HfZr2Ga2 (space group P4/mbm), (100) surface, 10.8 Å film by PBEsol => E_surf 2.26 J m-2
Ti3CuAl2 (space group P2/m), (001) surface, 13.7 Å film by rev-vdW-DF2 (remark: doubtful: it includes the strain energy of another functional's geometry) => E_surf 1.95 J m-2
In2PSb (space group Cm), (010) surface, 6.6 Å film by LDA (remark: doubtful: it includes the strain energy of another functional's geometry) => E_surf 0.65 J m-2
MgRh2Al(110) (space group P4/mmm, #123), 4.2 Å film by WC (remark: doubtful: it includes the strain energy of another functional's geometry) => E_surf 2.16 J m-2
RhCu3(100) (space group I4/mmm, #139), 3.7 Å film by HSE06 (remark: doubtful: it includes the strain energy of another functional's geometry) => E_surf 1.63 J m-2
LaO2(010) (space group Amm2, #38), 5.6 Å film by MACE-MPA-0 (machine-learned potential) => E_surf 1.04 J m-2
CsHS (space group I4/m), (101) surface, 18.0 Å film by rMS-RPBEl (remark: doubtful: it includes the strain energy of another functional's geometry) => E_surf 0.08 J m-2
V5Cu(010) (space group Cmmm, #65), 12.0 Å film by BEEF-vdW (remark: doubtful: it includes the strain energy of another functional's geometry) => E_surf 2.94 J m-2